First-principles data

* Ti3CTe [P4/nmm]: r2SCAN+rVV10 average volume per atom 15.3 Å³/atom